Computed values

formula	space group	case	method	result	experimental value
germanium	-	-	PBEsol	orientation-averaged phonon thermal conductivity at room temperature 51.17 W/(m K); directionally averaged lattice thermal conductivity at room temperature without isotope scattering 56.82 W/(m K)	thermal conductivity = 0.6 W/(cm K), or 60 W/(m K) (diamond)
V2CSn MAX phase	P63/mmc	-	HSE06	D(E) averaged from about 0.2 eV below to about 0.2 eV above E_F 0.382 states/eV per atom; VRH shear modulus G 81.14 GPa; Young's modulus (Voigt–Reuss–Hill average) 206.5 GPa; C11 252.3 GPa; C12 121.4 GPa; C13 84.33 GPa	-
triclinic intermetallic Ti4Ta4CrMo	P-1	-3.6% biaxial strain in the (001) plane	r2SCAN+SOC	D(E) averaged from about 0.2 eV below to about 0.2 eV above E_F 1.194 states/eV per atom; ΔE vs. the undeformed cell 37.91 meV/atom; ⟨σ_∥⟩ (tension positive) -10.25 GPa	-
orthorhombic ordered Al0.25In0.75As0.25Sb0.75	Pmm2	-	r2SCAN	atomic volume 31.8 A^3/atom	-